Simulation summary

a-HfO2 (6.7 OH/nm²), O atom (in Cl2HHfO; bonded to H and Hf, and to Hf of the surface; accepting an H bond from O) of the adsorbed product of the step O-HfCl3* + H2O → O-HfCl2(OH)* + HCl (earlier: HfCl4 binds at O-H and loses Cl as HCl), coverage = 0.84/nm2 | HSE06 ΔSCF on r2SCAN+rVV10 geometries (remark: its lab check passed, but had no case like this; one small patch, and a learned potential made the glass; the product may have lower forms) | O 1s BE (vs. E_vac of the adsorbate-free surface, one-point calibration to experiment) 536.50 eV | O 1s binding energy shift relative to the substrate peak 2.15 eV
O-covered Mo(110) (0.50 ML, threefold sites, 2×1), Si atom (bonded to 3 H and N; Si-N 1.73 Å; one of 2 alike) of intact adsorbed trisilylamine, coverage = 0.89/nm2 | r2SCAN+rVV10 (remark: at best metastable, as a reacted form is lower) | Si-H bond length (min) 1.47 angstrom | length of the longest silicon–hydrogen bond 1.54 angstrom | vertical offset Δz from the highest non-H atom of the pre-adsorption surface 2.2 angstrom
amorphous mixed oxide of indium, gallium and zinc in the atomic proportions 1:2:1, O atom (neighbours Zn at 1.86 Å (which has 3 O), Ga at 1.94 Å (6 O), Zn at 1.97 Å (4 O); 2.3 Å from the defect) at interstitial H (charge 0; as H on metal; nearest metals Zn at 1.7 Å, Zn at 2.6 Å, Ga at 2.9 Å, Ga at 3.2 Å and Zn at 3.3 Å) | LAK on r2SCAN geometries (remark: a learned potential made the glass; the structure isn't a minimum in HSE06; this form is never the stable one in HSE06) | ¹⁷O Fermi contact term -69.0 MHz | smallest-magnitude ¹⁷O A-tensor principal component -27.0 MHz | ¹⁷O hyperfine principal value (intermediate in magnitude) -27.0 MHz | largest-magnitude principal value of the ¹⁷O hyperfine tensor -152 MHz
the gas-phase dissociation Sn(OtBu)3 → Sn(OtBu)2 + OtBu | PBE0-D3(BJ)//ωB97X-D3(BJ) (remark: not checked against measurements) | bond dissociation energy at 0 K 1.40 eV